Calculations on an O atom (bonded to 1 In and 3 Zn; 3.61 Å from the defect) at an O vacancy (charge +2; the missing O was bonded to 1 In and 2 Zn; nearest metals Zn at 1.9 Å, Zn at 2.3 Å, In at 2.4 Å, Zn at 3.3 Å and In at 3.3 Å) in amorphous InGaZnO4 (cooled at 270 K/ps) with HSE06 on r2SCAN geometries (remark: such values missed their lab check; a learned potential made the glass) yield a ¹⁷O quadrupolar coupling constant C_Q of 2.12 MHz.